DFT results

We ran DFT-PBE on ScGaAl2SiO8 (Cm, monoclinic) (remark: doubtful: the cell and its end members may not have kept one structure) and found that its E_mix (ref. Ga2Al2SiO8 and Sc2Al2SiO8, both Cm) is 40.39 meV per atom.